Formula	Case	Functional	Remark	Result
α-cristobalite SiO2(101) with 4.9 Q³ silanols per nm²	reaction O-H* + Hf(MeCp)2Me(OMe) → O-Hf(MeCp)2Me* + MeOH (Hf(MeCp)2Me(OMe) = methoxo(methyl)bis(methylcyclopentadienyl)hafnium), 1.63 nm² cell, gas at 10 Pa	transition-state theory on ωB97M-V//r2SCAN+rVV10	r2SCAN+rVV10 missed its lab check on sticking probabilities	log10 of the net turnover frequency in s⁻¹ at 150 °C, neglecting competing reactions 3.9; log10 of the net turnover frequency in s⁻¹ at 250 °C, neglecting competing reactions 2.6; log10 of the net turnover frequency in s⁻¹ at 350 °C, neglecting competing reactions 1.5; log10 of the net turnover frequency in s⁻¹ at 450 °C, neglecting competing reactions 0.6
hydroxylated (0001) surface of wurtzite ZnO with 5.6 bridging OH groups per nm²	reaction Hf(NMe2)4 → Hf(NMe2)3* + NMe2* (Hf(NMe2)4 = tetrakis(dimethylamido)hafnium) at a full inhibitor layer of aniline (bound by aniline + OH* → C6H6N* + H2O; 4.9 per nm²), less one molecule per cell,, 1.44 nm² cell	r2SCAN+rVV10	not checked against measurements; from a constrained structure, not a true saddle; the polar slab has an unscreened field	transition-state level, with the zero of energy at the separated reactants 3.15 eV; barrier height measured from the adsorbed state 3.84 eV; shift of the transition-state energy by the inhibitor, inhibited less uninhibited surface, each at its best site 6.17 eV
wurtzite CoO(0001) with 5.7 bridging OH per nm² (a model of cobalt's native oxide), carrying the product of Ru(dmbd)(CO)3 → Ru(dmbd)(CO)2* + CO	reaction Ru(dmbd)(CO)2* + H2 → Ru(dmbd)(CO)2(H2) (which leaves the surface), 1.40 nm² cell, gas at 10 Pa	transition-state theory on rev-vdW-DF2//r2SCAN+rVV10	not checked against measurements; its electronic state is in doubt; other bonds change too; this method nearly closes the oxide's gap	E_a for desorption of the gaseous product (Arrhenius, 250 °C) 0.81 eV; log10[k_des(product) (s⁻¹)] at 250 °C 10.3
ruthenium (0001) with 100% of its fcc hollows filled by adsorbed H	reaction MoF6 → MoF5* + F*, 1.01 nm² cell	RPBE//r2SCAN+rVV10	not checked against measurements	ΔE_rxn (separated reactants → adsorbed products) 2.03 eV